Calculated properties

[DFT-PBEsol] orthorhombic iridium silicide (Ir2Si) [Pnma]: net magnetic moment μ = 0.0 μ_B/atom
[r²SCAN+rVV10] monoclinic antimony phosphate [P2_1/m]: net magnetic moment μ = 0.0 μ_B/atom
[rev-vdW-DF2] ScInTe3 [Cmc21]: net magnetic moment μ = 0.0 μ_B/atom
[DFT (r2SCAN)] hexagonal titanium gallium antimonide (Ti10Ga3Sb3) [P-62m]: net magnetic moment μ = 0.0 μ_B/atom
[HSEsol] Mg8Hg7PbSi16As32 [I-4]: net magnetic moment μ = 0.0 μ_B/atom
[DFT (r2SCAN)] Cs2CaI4 [I4/mmm]: net magnetic moment μ = 0.0 μ_B/atom
[r²SCAN+U] Ca8La8Fe8Sn7RuO48 [P1] (remark: the magnetic order is undecided): net magnetic moment μ = 0.0 μ_B/atom
[HSEsol] monoclinic Ag16In15AsSe16S16 [C2]: net magnetic moment μ = 0.0 μ_B/atom
[DFT (r2SCAN)] tetragonal barium aluminum oxide (Ba6Al2O9) [I4/m]: net magnetic moment μ = 0.0 μ_B/atom
[DFT (r2SCAN)] ZnRuO4 [Cmmm]: net magnetic moment μ = 0.0 μ_B/atom
[DFT-PBEsol] Heusler Ni2HfAl [Fm-3m]: net magnetic moment μ = 0.0 μ_B/atom
[r²SCANh] Ag2MgSiTe4 [I-4]: net magnetic moment μ = 0.0 μ_B/atom
[hybrid DFT (HSE06)] triclinic lanthanum copper cobalt oxide (La7Cu16CoO32) [P1] (remark: the magnetic order is undecided): net magnetic moment μ = 0.1 μ_B/atom
[revTPSS] orthorhombic intermetallic La5RhGa2 [Pbam]: net magnetic moment μ = 0.0 μ_B/atom
[r²SCAN+rVV10] Ga2GeTe [I-42d]: net magnetic moment μ = 0.0 μ_B/atom
[r²SCAN+rVV10] hexagonal rubidium scandium chloride (RbScCl3) [P6_3/mmc] (remark: the magnetic order is undecided): net magnetic moment μ = 0.0 μ_B/atom